Calculated properties

- Al 5-mer on Si(111) with a complete CH3 termination of one CH3 on every top Si atom, lowest form found, unreacted with the surface: PBEsol (remark: the same calculation in r2SCAN+rVV10 missed its lab check) −E_form per atom of the adsorbed cluster, relative to isolated adatoms (positive = stable) 1.75 eV, E_(N−1) + E1 − EN (adsorbed clusters and isolated adatom) 2.59 eV, formation energy per atom relative to the bulk metal 1.80 eV, per-atom atomisation energy of the adsorbed cluster into gas-phase atoms, leaving the clean slab 2.01 eV, fragmentation energy into adsorbed clusters of 3 and 2 atoms 3.34 eV